r2SCAN+rVV10//rev-vdW-DF2 predicts that CH3CH2I on CH2CHCHCH2/Mo(110) at a precoverage of 1.8 CH2CHCHCH2/nm² (periodic surface cell of 1.12 square nanometres) (remark: the same calculation in rev-vdW-DF2 missed its lab check on clean surfaces; the layer has a lower arrangement that the search missed) has an energy of adsorption (negative = exothermic) of -1.37 eV and a change in adsorption energy relative to the clean surface (positive = weaker binding) of 0.18 eV.
r2SCAN+rVV10//rev-vdW-DF2 gives atomic F adsorbed on Al-terminated D023-ZrAl3(110) (remark: the same calculation in rev-vdW-DF2 missed its lab check) an energy of adsorption (negative = exothermic) of -5.68 eV and a formation energy with HF(g) and H2(g) as reference states of -2.01 eV.
ωB97M-V//r2SCAN+rVV10 gives HBr adsorbed on fluorinated anatase TiO2(001) with 4.7 terminal F per nm² (molecularly adsorbed at 0.78 per nm²) (remark: not checked against measurements; the real surface's reconstruction is left out) an adsorption energy, defined as E(adsorbate/surface) − E(surface) − E(free adsorbate) of -0.31 eV.
HSE06-D3//r2SCAN+rVV10 gives WCl5 on hydroxylated wurtzite ZnO(0001) (5.6 bridging OH/nm²) (molecularly adsorbed at 0.92 per nm²) (remark: not checked against measurements; the slab has an unscreened polarization field; at best metastable, as a reacted form is lower in r2SCAN+rVV10; a bond of the surface opens) an adsorption energy, defined as E(adsorbate/surface) − E(surface) − E(free adsorbate) of -5.07 eV.
r2SCAN+rVV10 gives SiMe3Cl adsorbed on AlN(0001), with OH on three in four of the top Al atoms and H2O on the rest (molecularly adsorbed at 1.00 per nm²) (remark: not checked against measurements; the slab has an unscreened polarization field; the surface is metastable, as it has a lower form) an adsorption energy, defined as E(adsorbate/surface) − E(surface) − E(free adsorbate) of -0.46 eV.
r2SCAN+rVV10//rev-vdW-DF2 predicts that adsorbed CH3 on Ru(0001) with preadsorbed F at 11.8 atoms/nm² (periodic surface cell of 1.02 square nanometres) (remark: the same calculation in rev-vdW-DF2 missed its lab check on clean surfaces) has an energy of adsorption (negative = exothermic) of -1.54 eV and a change in adsorption energy relative to the clean surface (positive = weaker binding) of 0.93 eV.
r2SCAN+rVV10//rev-vdW-DF2 gives the CH3NC(CH3)NCH2/Cu(111) adsorption system (remark: the same calculation in rev-vdW-DF2 missed its lab check) an energy of adsorption (negative = exothermic) of -2.03 eV and an E_f [CH4(g)/NH3(g)/H2(g) reference] of 4.88 eV.
RPBE//rev-vdW-DF2 gives Ir(EtCp)(cod) adsorbed on Ir(111) precovered with 5.6 CO per nm² (1.61 nm² cell, cod: 1,5-cyclooctadiene) (remark: the same calculation in rev-vdW-DF2 missed its lab check on clean surfaces) an energy of adsorption (negative = exothermic) of 0.74 eV and a change in adsorption energy relative to the clean surface (positive = weaker binding) of 0.49 eV.
r2SCAN+rVV10//rev-vdW-DF2 predicts that Al(CH3)2Cl adsorbed on Al-terminated RuAl(100) precovered with 1.9 tmm per nm² (1.07 nm² cell, tmm: trimethylenemethane) (remark: the same calculation in rev-vdW-DF2 missed its lab check on clean surfaces) has an energy of adsorption (negative = exothermic) of -2.00 eV and a change in adsorption energy relative to the clean surface (positive = weaker binding) of -0.05 eV.
optB88-vdW//rev-vdW-DF2 predicts that atomic bromine adsorbed on the Al-terminated (110) surface of Al3Ta with 9.3 preadsorbed carbon atoms per nm² (periodic surface cell of 1.4 square nanometres) (remark: the same calculation in rev-vdW-DF2 missed its lab check on clean surfaces; the surface itself rearranges; the layer has a lower arrangement that the search missed; the search may have missed a lower arrangement of the layer; may include a further rebuilding of the surface) has an energy of adsorption (negative = exothermic) of -4.22 eV.
optB88-vdW//rev-vdW-DF2 predicts that SiH3N(CH3)2(ads) on CoSi2(111) (Si-term., 1.8 PF3/nm² preadsorbed) (periodic surface cell of 1.12 square nanometres) (remark: the same calculation in rev-vdW-DF2 missed its lab check on clean surfaces) has an energy of adsorption (negative = exothermic) of -0.97 eV and a change in adsorption energy relative to the clean surface (positive = weaker binding) of 0.07 eV.
optB88-vdW//rev-vdW-DF2 gives NO on CO/Rh(111) at a precoverage of 9.9 CO/nm² (periodic surface cell of 1.01 square nanometres) (remark: the same calculation in rev-vdW-DF2 missed its lab check on clean surfaces) an energy of adsorption (negative = exothermic) of -2.09 eV and a change in adsorption energy relative to the clean surface (positive = weaker binding) of 0.52 eV.
rev-vdW-DF2 predicts that atomic iodine adsorbed on the Si-terminated (10-12) surface of TaSi2 with 17.7 preadsorbed tantalum atoms per nm² (periodic surface cell of 1.53 square nanometres) (remark: this method missed its lab check on clean surfaces; the surface itself rearranges; the layer has a lower arrangement that the search missed) has an energy of adsorption (negative = exothermic) of -4.22 eV.
RPBE//rev-vdW-DF2 predicts that HI on Al/Sc-terminated Al3Sc(111) in the presence of preadsorbed iodine (6.0 × 10¹⁴ atoms/cm²) (periodic surface cell of 1.16 square nanometres) (remark: the same calculation in rev-vdW-DF2 missed its lab check on clean surfaces) has an energy of adsorption (negative = exothermic) of 0.04 eV.
r2SCAN+rVV10 in VASP predicts that hexafluorobutadiene adsorbed on GaN(0001), with NH2 on three in four of the top Ga atoms and NH3 on the rest (molecularly adsorbed at 0.95 per nm²) (remark: not checked against measurements; the slab has an unscreened polarization field; at best metastable, as a reacted form is lower in r2SCAN+rVV10) has an adsorption energy, defined as E(adsorbate/surface) − E(surface) − E(free adsorbate) of -0.52 eV.
optB88-vdW//rev-vdW-DF2 predicts that Al(C2H5)3 adsorbed on an Al/Ni-terminated NiAl(110) slab already carrying 2.4 dmap per nm² (1.64 nm² cell, dmap: 1-dimethylamino-2-propoxide) (remark: the same calculation in rev-vdW-DF2 missed its lab check on clean surfaces; it may split as it lands; the layer has a lower arrangement that the search missed) has an energy of adsorption (negative = exothermic) of -0.78 eV.
r2SCAN+rVV10 gives acetic acid adsorbed on bare β-Si3N4(10-10) (molecularly adsorbed at 0.76 per nm²) (remark: not checked against measurements; at best metastable, as a reacted form is lower in r2SCAN+rVV10; a bond of the surface opens) an adsorption energy, defined as E(adsorbate/surface) − E(surface) − E(free adsorbate) of -2.83 eV.
r2SCAN+rVV10 gives SiMe4 adsorbed on a free monolayer of WS2 (coverage 0.72 per nm², intact) (remark: not checked against measurements) an adsorption energy, defined as E(adsorbate/surface) − E(surface) − E(free adsorbate) of -0.34 eV.
r2SCAN+rVV10//rev-vdW-DF2 predicts that atomic F on Si-terminated tetragonal WSi2(112) with 12.1 F per nm² preadsorbed (periodic surface cell of 1.24 square nanometres) (remark: the same calculation in rev-vdW-DF2 missed its lab check on clean surfaces; the surface itself rearranges; the layer has a lower arrangement that the search missed; the search may have missed a lower arrangement of the layer; may include a further rebuilding of the surface) has an energy of adsorption (negative = exothermic) of -4.61 eV and a change in adsorption energy relative to the clean surface (positive = weaker binding) of 1.00 eV.
r2SCAN+rVV10//rev-vdW-DF2 predicts that SiH3N(CH3)2 adsorbed on Ni/Si-terminated NiSi(010) (axes b < a < c) (remark: the same calculation in rev-vdW-DF2 missed its lab check; some starts fell apart, so it may be short-lived) has an energy of adsorption (negative = exothermic) of -2.05 eV and an energy of formation from CH4(g), NH3(g), SiH4(g) and H2(g) of -0.19 eV.
ωB97M-V//r2SCAN+rVV10 gives CHF3 on aminated m-HfO2(001) (3.8 bridging NH2 and 3.8 bridging OH per nm²) (molecularly adsorbed at 0.95 per nm²) (remark: not checked against measurements; the surface is metastable, as it has a lower form) an adsorption energy, defined as E(adsorbate/surface) − E(surface) − E(free adsorbate) of -0.44 eV.
r2SCAN+rVV10//rev-vdW-DF2 predicts that Al(iPr-amd)(CH3)2 adsorbed on Al-terminated Ni2Al3(10-11) (iPr-amd: N,N'-diisopropylacetamidinate) (remark: the same calculation in rev-vdW-DF2 missed its lab check; some starts fell apart, so it may be short-lived) has an energy of adsorption (negative = exothermic) of -1.86 eV and a formation energy relative to Al(s), CH4(g), NH3(g) and H2(g) of 5.79 eV.
RPBE//rev-vdW-DF2 gives AlCl3 on dmap-precovered (2.2 nm⁻²) Al-terminated θ-CuAl2(001) (1.83 nm² cell, dmap: 1-dimethylamino-2-propoxide) (remark: the same calculation in rev-vdW-DF2 missed its lab check on clean surfaces; the surface itself rearranges; the layer rearranges into a higher form than its reference, and a lower one may exist) an energy of adsorption (negative = exothermic) of -0.34 eV.
rev-vdW-DF2//r2SCAN+rVV10 gives ZrCp(NMe2)3 adsorbed on bare GaAs(110) (molecularly adsorbed at 0.74 per nm²) (remark: the same calculation in r2SCAN+rVV10 missed its lab check) an adsorption energy, defined as E(adsorbate/surface) − E(surface) − E(free adsorbate) of -1.17 eV.
r2SCAN+rVV10 predicts that HBr adsorbed on fluorinated bixbyite In2O3(111), with 10.1 F per nm² (coverage 0.56 per nm², intact) (remark: not checked against measurements; one of several forms of this termination; at best metastable, as a reacted form is lower in r2SCAN+rVV10) has an adsorption energy, defined as E(adsorbate/surface) − E(surface) − E(free adsorbate) of -0.59 eV.
r2SCAN+rVV10//rev-vdW-DF2 predicts that SiH3CH3 adsorbed on silicon-terminated PtSi(011) (lattice axes b < a < c) with a precoverage of 7.6 F per nm² (periodic surface cell of 1.58 square nanometres) (remark: the same calculation in rev-vdW-DF2 missed its lab check on clean surfaces; the surface itself rearranges; the layer rearranges into a lower form than its reference; it may split as it lands; the layer has a lower arrangement that the search missed; may include a further rebuilding of the surface) has an energy of adsorption (negative = exothermic) of -0.57 eV.
RPBE-D3//r2SCAN+rVV10 predicts that CoCp2 adsorbed on fluorinated β-Ga2O3(010), with 2.9 terminal F and 8.7 bridging F per nm² (molecularly adsorbed at 0.73 per nm²) (remark: not checked against measurements; the surface is metastable, as it has a lower form; a bond of the surface opens) has an adsorption energy, defined as E(adsorbate/surface) − E(surface) − E(free adsorbate) of -1.68 eV.
r2SCAN+rVV10 gives SiMe3(NMe2) adsorbed on bare Si(111), with adatoms and rest atoms (2×2) (molecularly adsorbed at 0.65 per nm²) (remark: this method missed its lab check) an adsorption energy, defined as E(adsorbate/surface) − E(surface) − E(free adsorbate) of -1.55 eV.
r2SCAN+rVV10//rev-vdW-DF2 gives atomic Cl adsorbed on Al-terminated Al3Ti(110) precovered with 5.7 Al(CH3) per nm² (1.4 nm² cell) (remark: the same calculation in rev-vdW-DF2 missed its lab check on clean surfaces; an adsorbed state may be short-lived; the layer has a lower arrangement that the search missed; the search may have missed a lower arrangement of the layer) an energy of adsorption (negative = exothermic) of -3.65 eV and a change in adsorption energy relative to the clean surface (positive = weaker binding) of 0.09 eV.
optB88-vdW//rev-vdW-DF2 predicts that adsorbed SiH3Cl on Si-terminated NbSi2(10-12) carrying 6.5 pre-adsorbed Br per nm² (periodic surface cell of 1.53 square nanometres) (remark: the same calculation in rev-vdW-DF2 missed its lab check on clean surfaces; the surface itself rearranges) has an energy of adsorption (negative = exothermic) of -0.38 eV.
HSE06-D3//r2SCAN+rVV10 gives acetylacetone (enol) adsorbed on fluorinated α-Al2O3(0001), with 5.1 terminal F and 5.1 bridging F per nm² (molecularly adsorbed at 0.73 per nm²) (remark: not checked against measurements; a bond of the surface opens) an adsorption energy, defined as E(adsorbate/surface) − E(surface) − E(free adsorbate) of -1.70 eV.
ωB97M-V//r2SCAN+rVV10 predicts that AlEt3 adsorbed on Ge(100)-(2×1), with one OH and one H on each dimer, and every OH on the same side of the row (molecularly adsorbed at 0.78 per nm²) (remark: not checked against measurements; counts from the monomer, though the vapour can be largely dimers; at best metastable, as a reacted form is lower in r2SCAN+rVV10) has an adsorption energy, defined as E(adsorbate/surface) − E(surface) − E(free adsorbate) of -1.73 eV.